Computed values

1. Ti2Ni3Si4 (titanium nickel silicide) in Cmce, orthorhombic, (110)-oriented surface, 9.4 Å film: WC WF 4.48 eV
2. intermetallic Sc5TiIn6 in Immm, orthorhombic, (001)-oriented surface, 6.6 Å film: r²SCAN WF 3.79 eV
3. ZrPd2Cu in I4/mmm, (100) surface, 7.9 Å film: LDA WF 4.51 eV
4. intermetallic Ba3Pd3Cu, thin (001)-oriented layer, about 15 Å thick (on the ordered crystal's own axes): vdW-DF-cx WF 1.72 eV
5. intermetallic SrMg2Ag in Cmcm, orthorhombic, (001)-oriented surface, 8.4 Å film: PBEsol WF 3.33 eV
6. Hf2GaN (hafnium gallium nitride) in R-3m, rhombohedral, (11-20)-oriented surface, 9.5 Å film: BLYP WF 2.68 eV
7. Cu3In2 in P-3m1, (0001) surface, 16.1 Å film: vdW-DF3-opt1 WF 4.37 eV
8. intermetallic Ti3Pd2 in P4/mmm, tetragonal, (110)-oriented surface, 6.0 Å film: HSE06 WF 3.85 eV
9. B1 Te4 Zr4 in C2/m, monoclinic, (010)-oriented surface, 7.5 Å film: PBEsol WF 4.14 eV
10. Nb2MoGe6 in C222, (001) surface, 13.4 Å film: r²SCAN WF 4.15 eV
11. Hf4InGaN2 in P-6m2, (11-20) surface, 8.0 Å film: r²SCAN WF 3.40 eV
12. Ir3Zn in Imm2, (100) surface, 8.2 Å film: r²SCAN WF 4.81 eV
13. intermetallic MgSc2Hf in R-3m, rhombohedral, (10-10)-oriented surface, 9.2 Å film: PBEsol WF 3.47 eV
14. SrZn2Ge2 (strontium zinc germanide) in P4/nmm, tetragonal, (100)-oriented surface, 8.7 Å film: PBEsol WF 3.81 eV
15. Hf2ZrTiN2 in Amm2, (010) surface, 3.7 Å film: LDA WF 3.98 eV
16. intermetallic HfCoAl2, thin (001)-oriented layer, about 13 Å thick (on the ordered crystal's own axes), with Ga for the outermost Al: r²SCAN WF 4.33 eV
17. intermetallic Ti2ZnAl3, thin (100)-oriented layer, about 8 Å thick (on the ordered crystal's own axes), with In for the outermost Al: r²SCAN WF 4.41 eV
18. S1 Te1 W1, As substituting for Te in a sheet, 1 in 12: r2SCAN+rVV10 (remark: doubtful) WF 5.35 eV
19. SnGe3 (tin germanide) in P2/m, monoclinic, (100)-oriented surface, 20.5 Å film, hydrogen-capped: MS-B86bl (remark: doubtful: a label or description may not fit the structure that was computed) WF 4.25 eV
20. intermetallic PtIn5 in I4/mcm, tetragonal, (100)-oriented surface, 7.0 Å film: HISS WF 4.14 eV
21. PtB (platinum boride) in I4/mmm, tetragonal, (100)-oriented surface, 5.7 Å film: PBEsol WF 5.09 eV
22. Ni2SnSb (nickel tin antimonide) in Pbcm, orthorhombic, (010)-oriented surface, 10.2 Å film: LDA WF 4.62 eV
23. intermetallic MnPt2Ni9, thin (0001)-oriented layer, about 12 Å thick ({111} on the underlying cubic axes), with Pd for the outermost Ni: HISS (remark: doubtful) WF 4.97 eV
24. intermetallic Sc3RhNi2Sn3 in P-62m, hexagonal, (10-10)-oriented surface, 6.3 Å film: HSE06 WF 3.75 eV
25. intermetallic Ti2PdCu2 in P4/nmm, tetragonal, (110)-oriented surface, 4.5 Å film: PBEsol WF 4.41 eV
26. Ti4CuGaN2 (titanium copper gallium nitride) in P-6m2, hexagonal, (11-20)-oriented surface, 5.9 Å film: r²SCAN WF 3.21 eV
27. SrMg2PtGe (strontium magnesium platinum germanide) in I4mm, tetragonal, (100)-oriented surface, 8.8 Å film: r²SCAN WF 3.43 eV
28. intermetallic RuRh2Pt6 in C2/m, monoclinic, (100)-oriented surface, 8.2 Å film: HSE06 WF 5.18 eV
29. RhSb3S8 in R-3m, sheet, 1 layer: r2SCAN+D3(BJ) WF 5.21 eV
30. intermetallic Ti2In5, thin (100)-oriented layer, about 10 Å thick: TASK (remark: doubtful: the cells may be in different spin or electronic states, so their differences needn't come from the stated change) WF 3.54 eV
31. intermetallic MgMnAu2, thin (110)-oriented layer, about 9 Å thick, with Cd for the outermost Mg: HSE06 (remark: doubtful) WF 4.41 eV
32. HfZrTi2Se8 (hafnium zirconium titanium selenide) in C2/m, monoclinic, isolated sheet, 1 layer: rVV10 WF 5.42 eV